First-principles data

At the PET-OMAD-S+D3(BJ) (machine-learned potential) level, HfTeH2 (space group R-3m) shows a bulk modulus K of 50 GPa.